First-principles data

The S(N)–V(Ga) center in GaN (net magnetization 3 μB (q = +1), 2 μB (q = 0), metastable geometry for q = 0) was studied in HSE06 + one-dimensional multiphonon theory (remark: the spin is unsure; the carrier changes its orbital on the way; from an extrapolated curve; other routes probably dominate; such values missed their lab check badly, and real capture can be far faster), where its direct MPE electron capture cross section at room temperature (initial charge +1) equals 1.7e-23 cm², its direct MPE electron capture cross section at 150 K (initial charge +1) equals 3.2e-24 cm², its direct MPE electron capture cross section at 450 K (initial charge +1) equals 1.4e-22 cm², its electron trapping coefficient at room temperature via direct multiphonon emission, trap charge state +1 prior to capture equals 4.5e-16 cm³/s and its apparent activation energy for thermally activated electron capture, from σn(T) near 300 K, capture at charge +1 equals 0.11 eV.